Calculated properties

trigonal HfTiSn2O8 (space group P3m1), uniaxial strain ε = +1% along [0001]; MACE-MPA-0 (machine-learned potential); energy relative to the unstrained cell 0.492 meV/atom; uniaxial stress, positive in tension 0.551 GPa
hexagonal LaCl3, biaxially strained by +1.2% in the (0001) plane; revPBE+D3(BJ); energy relative to the unstrained cell 0.965 meV/atom; mean in-plane stress, positive in tension 0.487 GPa
monoclinic Al12As9SbP2 (space group Pm), biaxially strained by +1.2% in the (010) plane; CHGNet 0.3.0 (machine-learned potential); energy relative to the unstrained cell 1.015 meV/atom; mean in-plane stress, positive in tension 0.593 GPa
hexagonal TiSiO4 (space group P-6m2), +3% [1-100] uniaxial strain, lateral dimensions fixed; DFT (LDA); energy relative to the unstrained cell 9.045 meV/atom; uniaxial stress, positive in tension 4.783 GPa
cubic W6PtAl (space group Pm-3), biaxially strained by +0.5% in the (001) plane; PET-OMAD-S (machine-learned potential); energy relative to the unstrained cell 1.425 meV/atom; mean in-plane stress, positive in tension 2.952 GPa
rhombohedral SnAl2GeO6 (space group R3), under biaxial strain of +2.4% in the (0001) plane, other dimensions fixed; WC (remark: doubtful: it includes the strain energy of another functional's geometry); energy relative to the unstrained cell 13.24 meV/atom
SbVBr8 (space group P2), -4.5% biaxial strain in the (010) plane; DFT (LDA); energy relative to the unstrained cell 12.84 meV/atom; mean in-plane stress, positive in tension -1.775 GPa
SiO2 (space group Fddd), +1% uniaxial strain along [100]; non-SCC DFTB (tight binding); energy relative to the unstrained cell 0.498 meV/atom; uniaxial stress, positive in tension 1.234 GPa